Calculated properties

Q: What does ωB97M-V//ωB97X-D3(BJ) give for gaseous ScH(NHMe)2 (name: hydridobis(methylamido)scandium)?
A: The change in cation energy upon geometry optimization from the neutral structure (cation rearranges) is -2.24 eV.

Q: What does optB88-vdW//rev-vdW-DF2 give for the reaction CHOH* → COH* + H* on Ni-terminated δ-Ni2Si(100) (axes b < a < c) (remark: not checked against measurements)?
A: The ΔE<sub>r</sub> (each adsorbed species calculated separately) is 0.46 eV.